Within DFT (r2SCAN), Ce3Pt3InSn2 [Amm2] is found to have an electrons per atom (filled shells, In 5s) of 1.1, a band centre from the Fermi level (filled shells, In 5s) of -5.74 eV, an electrons per atom (filled shells, In 5p) of 2.1, a band centre from the Fermi level (filled shells, In 5p) of -2.52 eV, an electrons per atom (filled shells, Sn 5s) of 1.3 and a band centre from the Fermi level (filled shells, Sn 5s) of -7.68 eV.